Calculated properties

When H2 adsorbed on Ir(211) precovered with 2.2 (EtCp) per nm² (1.82 nm² cell) is calculated with optB88-vdW//rev-vdW-DF2 (remark: the same calculation in rev-vdW-DF2 missed its lab check on clean surfaces; an adsorbed state may be short-lived; it may split as it lands; the clean surface's cell may differ in width), the ΔE_ads relative to the clean surface (positive = weaker adsorption) is -0.01 eV.